{"compound": "acac* + HCOOH* → Hacac* + HCOO* on Ir(100)", "system": "Hacac: acetylacetone (enol), acac: acetylacetonate", "method": "rev-vdW-DF2", "remark": "not checked against measurements", "reaction energy relative to isolated adsorbed species, without coadsorbate interactions [eV]": -0.68}
{"compound": "adsorbate-free rutile-type GeO2(110)", "system": "reaction Ge* + Hacac(g) → Ge(acac)* + H* (on O) at a top Ge atom (originally bonded to 5 O), 1.43 nm² cell", "method": "rev-vdW-DF2//r2SCAN+rVV10", "remark": "not checked against measurements; sensitive to the slab's thickness", "reaction energy of the ligand uptake step [eV]": -2.12}
{"compound": "reaction AlH(acac)* → Al(acac)* + H* on Al-terminated Ni2Al3(10-11)", "system": "acac: acetylacetonate", "method": "harmonic transition-state theory on RPBE//rev-vdW-DF2", "remark": "an earlier saddle may be higher", "log10 of the forward rate constant in s⁻¹ at 200 °C": 6.7, "log10 of the forward rate constant in s⁻¹ at 300 °C": 7.9, "log10 of the forward rate constant in s⁻¹ at 400 °C": 8.8, "log10(k_rev/s⁻¹) at 300 °C, per site at unit coverages": 10.2}
{"compound": "amine-functionalized monoclinic HfO2(001) (3.8 bridging NH2 per nm², 3.8 bridging OH per nm²)", "system": "band of the bend of OH bonded to two Hf (the 2nd highest in wavenumber of 3 such; one mode per cell) at the reacting site after the step N-H* + HfCl4 → N-HfCl3* + HCl, 1.1 nm² cell", "method": "PBEsol", "remark": "such values missed their lab check in r2SCAN+rVV10; the product may have lower forms", "harmonic frequency ω [1/cm]": 1224}
{"compound": "3C-SiC", "system": "tungsten incorporated on the silicon sublattice, neutral, 2 unpaired electrons", "method": "HSE06 (partly with r2SCAN force constants) + T-matrix", "remark": "not checked against measurements; leaves out scattering by the defect's spin or reorientation; from a small supercell, whose images affect the defect strongly", "lowest resonant phonon-scattering frequency, sharp or broad, from the scattering phase shifts [THz]": 3.1}
{"compound": "amorphous In-Ga-Zn oxide (In:Ga:Zn = 3:1:1)", "system": "O atom (bonded to 1 In, 1 Ga and 2 Zn; 2.57 Å from the defect) at an O vacancy with one H 3.6 Å away (charge -1; as H on metal; the missing O was bonded to 2 In and 1 Zn; the metals nearest to the vacant site are In at 1.6 Å, In at 2.1 Å, In at 2.2 Å, Zn at 2.6 Å and Zn at 3.1 Å)", "method": "r2SCAN", "remark": "not checked against measurements; a learned potential made the glass; it may ionize in a larger cell; metals trap two of the electrons, and in HSE06 such forms are almost never as stable as charge +1; without the cell's charged background, about 0.2 eV higher per unit of positive charge; with the core hole its sign may differ", "ΔE_B(O 1s, initial state) with respect to the pristine-film O average [eV]": 0.18, "change in the atom's initial-state O 1s binding energy on introducing the defect [eV]": 0.17}
{"compound": "a Si vacancy near the interface of pseudomorphic Si on Si0.75Ge0.25(001)", "system": "2.0 Å into the Si from interface 1, at a site bonded to 4 Si", "method": "r2SCAN", "remark": "one site in one model; one charge is only metastable; a nearby site is lower; a lower state of another sort isn't counted; the same calculation in HSE06 missed its lab check", "energy of the +2/+1 transition level relative to the valence-band edge of Si0.75Ge0.25 [eV]": -0.27, "energy of the +1/0 transition level relative to the valence-band edge of Si0.75Ge0.25 [eV]": -0.17, "energy of the -1/-2 transition level relative to the valence-band edge of Si0.75Ge0.25 [eV]": 0.55}
{"compound": "bare Co(0001) slab", "system": "surface Co atom (bonded to 9 Co, and to 2 C of the adsorbate; 0.2 Å above the adsorbate-free surface's top heavy atom) beside the adsorbed product of the step ZnEt2 → ZnEt* + Et*, coverage 1.19 per nm²", "method": "r2SCAN ΔSCF on r2SCAN+rVV10 geometries", "remark": "its lab check passed, but had no case like this; its calibration, in a metal, may not carry over; the product may have lower forms; about the mean of a spin-split line", "Co 2p3/2 BE (vs. E_F, one-point calibration to experiment) [eV]": 778.38}
{"compound": "gaseous GaHI2", "system": "name: hydridodiiodogallium", "method": "binary-encounter-Bethe (BEB) theory on G0W0 levels//ωB97X-D3(BJ)", "remark": "not checked against measurements", "total electron ionization cross section at 10 eV [Å²]": 0.0393, "total electron ionization cross section at 12 eV [Å²]": 1.51, "total electron ionization cross section at 15 eV [Å²]": 4.32, "total electron ionization cross section at 20 eV [Å²]": 7.96, "total electron ionization cross section at 30 eV [Å²]": 12.0, "total electron ionization cross section at 50 eV [Å²]": 14.3}
{"compound": "bare Mo(110)", "system": "C atom (bonded to H, 2 C and Pt, and to Mo of the surface) of intact adsorbed Pt(MeCp)Me3, coverage 0.89 per nm²", "method": "RPBE ΔSCF on r2SCAN+rVV10 geometries", "remark": "not checked against measurements; partly dissociated, with a bond stretched by over 18%", "core-level C 1s binding-energy shift (relative to C bonded to H, 2 C and Pt in gaseous Pt(MeCp)Me3, 1.41, 1.43 and 2.33 Å from its heavy neighbours, after adding the adsorbate-free surface's work function) [eV]": -1.33}
{"compound": "diffusion of the interstitial B along the coincidence interface of NiAl(110) with O-terminated α-quartz SiO2(0001)", "system": "matched at 15:8 surface cells, rotated by 30°, SiO2 strained by 2.9% and 0.8%", "method": "RPBE", "remark": "the same calculation in r2SCAN missed its lab check; an idealized interface; some host atoms leave their sites in the lowest form", "energy of the defect at the boundary minus that of the same defect in bulk NiAl [eV]": -3.19}
{"compound": "bare InP(110)", "system": "etch step *In + *PH2 + HF(g) → *In-F + PH3(g) (HF turning PH2 into PH3; once the site has reacted with 2 HF), 1.47 nm² cell", "method": "r2SCAN+rVV10", "remark": "not checked against measurements; a better way to the gas may need less", "desorption energy of the gas-phase product [eV]": 1.24}